Formula & Symmetry & Case & Method & Remark & Result \\
\hline
C22H10Cl4N2 & P-1 & at 1.5 GPa & HSE06+D3 & - & longest distance from C to its first shell of neighbours 1.431 Å; change in volume -10.49 % \\
Ga$_7$N$_2$P$_5$ & #119 & uniaxial strain ε = +1.5% along [001] & r2SCAN & - & mean transverse strain -0.448 % \\
ordered IrNiCuAl$_{0.5}$Ga$_{2.5}$ & #107 & P = 16 GPa & PBEsol & - & volume 12.0 Å³/atom \\
LaRuMnSi2 & F222 & - & PBEsol+DMFT & - & computed band gap 0.00 eV \\
SrCrF$_4$ & #140 & AFM, alternating (101) planes & M05-2X & - & computed smallest direct gap 8.314 eV; largest spin moment on one atom 3.765 μB \\
ReTi$_3$Se$_8$ & P$\bar{3}$m1 & - & r2SCAN+rVV10 & - & net magnetic moment 0.07 μB/atom \\
Au$_3$In$_2$ & #164 & - & LDA (VWN) & - & computed band gap 0.00 eV \\
C$_8$H$_6$CrS$_4$ & #2 & - & LDA & doubtful & mean electron effective mass 1.75 m_e \\
CuK$_4$RbAs$_2$ & R$\bar{3}$m & - & r2SCAN & doubtful & hole mass (harmonic mean over directions) 1.135 m_e \\
Ir2Co3Ag & P3m1 & - & optB88-vdW & - & net magnetic moment 0.95 μB/atom \\
LaInGeN2O2 & P3m1 & on the lattice of LaYGeN2O2 & DD-RSH-CAM & - & computed smallest direct gap 2.310 eV \\
ZrSnPtS$_6$ & #156 & +0.5% (0001) biaxial strain & rev-vdW-DF2 & - & volume 21.3 Å³/atom \\
Ti2W5 & Fmmm & - & PET-OMat-S (machine-learned potential) & - & volume 16.2 Å³/atom \\
NbPt3S3Se5 & P3m1 & - & optB86b-vdW & - & density of states within about 0.4 eV of the Fermi level 0.364 states/eV per atom \\
Sr$_4$Zr$_3$O$_{10}$ & #139 & uniaxial strain ε = +3% along [100] & r2SCAN & - & volume 15.1 Å³/atom \\
Mg$_2$GdAg & #139 & - & LDA (VWN) & - & density of states within about 0.4 eV of the Fermi level 1.332 states/eV per atom; largest spin moment on one atom 7.063 μB \\